Calculated properties

Task: estimate the DFT-LDA result for monoclinic Li2Nb2N3F3 (C2).
Answer: effective mass of electrons 1.40 m0

Task: estimate the DFT-LDA result for monoclinic MgZn3Ge4O12 (C2).
Answer: effective mass of electrons 0.29 m0

Task: estimate the PBE+D3(BJ) result for BeTe (F-43m).
Answer: effective mass of electrons 0.34 m0

Task: estimate the r²SCAN result for monoclinic SnGeSi2O8 (C2).
Answer: effective mass of electrons 0.60 m0

Q: What does GGA-PBE give for orthorhombic La2HfTiO7 (Imma) (remark: doubtful)?
A: The effective mass of electrons is 1.47 m0.

Q: What does r²SCAN give for tetragonal MgPbF4 (P4/mmm)?
A: The effective mass of electrons is 0.89 m0.

Task: estimate the GGA-PBE result for orthorhombic KRb3Ni2O4 (Amm2).
Answer: effective mass of electrons 7.09 m0

Q: What does PBE+D3 give for triclinic In2Ga3AlAs5P (P1)?
A: The effective mass of electrons is 0.03 m0.